Formula, Space group, System, measured, Theory, E_surf [J/m^2]
(010) ordered Sc0.5In0.5N surface, C2/m, 6.5 Å thick layer, -, SevenNet-l3i5 (machine-learned potential), 1.64
wurtzite InP, P63mc, "(10-10) surface, 14.5 Å film", "InP (F-43m): surface energy 0.86 J/m² ((110) face, fracture surface energy)", PBE, 0.51